Calculated properties

Crystal, System, Theory, Remark, "Transition-state destabilization relative to the clean surface, both energies referenced to the gas (positive = less stable) [eV]"
reaction MoH2Cp2* → MoH2(Cp)* + (Cp)* on Mo(110) precovered with 1.1 (Cp) per nm², 1.75 nm² cell, r²SCAN+rVV10//rev-vdW-DF2, "the same calculation in rev-vdW-DF2 missed its lab check on clean surfaces' barriers; the barrier may be far too high, as the path may not begin at the reactant's lowest pose; the clean surface was searched harder than the layer; the clean surface's value is doubtful", 0.48